First-principles data

(111) Ni6Zn2N surface (space group Fm-3m, No. 225), 8.3-Å-thick slab | DFT (r2SCAN) | surface energy per unit area 1.9 J/m^2
MgZrZn2, (110)-oriented film, approximately 9 Å thick, with Ag on the outermost Mg sites | DFT (r2SCAN) | density of states N(E) averaged over approximately E_F ± 0.2 eV 0.689 states/eV per atom
stannite Cu2CdGeSe4, substitutional Ru on the Cu site (Ru_Cu), x_Ru = 6.25% | DFT (PBEsol) (remark: doubtful: the moment doesn't fit the electron count, so bands are partly filled on this k-mesh) | net spin magnetisation per cell 2.273 μ_B | highest spin magnetic moment among all atomic sites 1.138 μ_B
(110) Ga2SnTe surface (space group I-42d, No. 122), 13.1-Å-thick slab | PET-OMat-S (machine-learned potential) | surface energy per unit area 0.4 J/m^2
Hf2Ti3Si4 (space group P21/c) | r2SCAN+SOC | density of states N(E) averaged over approximately E_F ± 0.4 eV 0.556 states/eV per atom
Cs2Rb2RhO4 (space group Cm, No. 8) | vdW-DF-cx | net spin moment 0.3 μB/atom
Cd3ZnSe2Te2 (space group Pmm2, No. 25), neutral Te self-interstitial (Te_i), 32 atoms per supercell | DD-RSH-CAM | calculated widest band gap in the vicinity of the Fermi level 1.542 eV | calculated E_gap (HOMO-LUMO) 1.542 eV
CsAlCl4 (space group Pnma), neutral Cl vacancy (site 1 of 3), 24-atom cell | r2SCAN+D3(BJ)-ATM | calculated widest band gap in the vicinity of the Fermi level 2.761 eV | calculated E_gap (HOMO-LUMO) 1.913 eV
VRu4Si3 (space group P4/mmm, No. 123), neutral Ru-on-vanadium antisite defect (Ru_V), 32 atoms per supercell | OFR2 | density of states N(E) averaged over approximately E_F ± 0.4 eV 0.534 states/eV per atom | near-E_F spin polarization 42.85 % | net spin magnetisation per cell 2.647 μ_B | highest spin magnetic moment among all atomic sites 1.090 μ_B
CaCoS2O8 (space group C2/m, No. 12) | PBEsol+DMFT | highest long-lived on-site d-electron moment in the paramagnetic (PM) phase 2.878 μ_B | max. d-shell μ_inst 2.900 μ_B
Co2AlSi2 (space group P-3m1, No. 164), substitutional Sb on the Si site (Sb_Si), substituted fraction x = 1/18 | DFT (r2SCAN) | unit-cell edge length a 3.916 Å | unit cell dimension c 4.611 Å | mean dopant–neighbour distance over the 11 closest atoms 2.658 Å | volume change per atom 1.778 %
(11-20) RuTlTeO6 surface (space group P312, No. 149), 10.5-Å-thick slab | DFT (PBEsol) | net spin moment 0.0 μB/atom